Computed values

DFT-PBEsol run on As occupying a Si site at the coincidence-site-lattice Σ5 (310)[001] symmetric tilt boundary in fluorite NiSi2, solute coverage of one atom per 0.92 nm² (remark: not checked against measurements) finished: impurity segregation energy at the most favourable site with respect to a substitutional lattice site in bulk NiSi2 (negative = exothermic) = -0.53 eV
r2SCAN+rVV10 run on a-Al2O3 surface covered with fluorine at 7.2 atoms/nm², reaction F* + RuO4 → RuO4F* (bound by one of its O in the place of that F), 1.11 nm² of surface per supercell (remark: this method missed its lab check on barriers; one patch of a glass that a learned potential made; the slab has a lower form) finished: E_TS − E_IS, with the adsorbed state as initial state (IS) = 1.01 eV, transition-state energy referenced to the reactants at infinite separation = 0.07 eV
ωB97M-V//ωB97X-D3(BJ) run on rearranged TaH5⁺ → TaH4 + H⁺ (gas phase) (remark: not checked against measurements) finished: energy change on dissociation at 0 K = 7.56 eV
harmonic transition-state theory on rev-vdW-DF2 run on AlCl2F(ads) → AlCl2(ads) + F(ads) on NiAl(110) with mixed Al/Ni termination (remark: this method missed its lab check on barriers) finished: log10(k_f/s⁻¹) at 200 °C = 6.2, log10(k_f/s⁻¹) at 300 °C = 7.5, log10(k_f/s⁻¹) at 400 °C = 8.3, log10 of the reverse rate constant in s⁻¹ at 300 °C, per site at unit coverages = 11.9, base-10 logarithm of the reactive sticking coefficient at 300 °C = 0.0